| formula | symmetry | functional | result |
|---|---|---|---|
| Heusler AlHfNi2 | - | r²SCAN | electron occupation of the 3d subshell per nickel atom 8.8; band center ε_3d − E_F of occupied Ni states -2.30 eV; electron occupation of the 5d subshell per hafnium atom 3.2; band center ε_5d − E_F of occupied Hf states -3.09 eV; electron occupation of the 3p subshell per aluminum atom 2.6; band center ε_3p − E_F of occupied Al states -3.49 eV |
| hexagonal Ga3Hf3NiRh2 | P-62m | r²SCAN | volume per atom 16.1 Å³ per atom |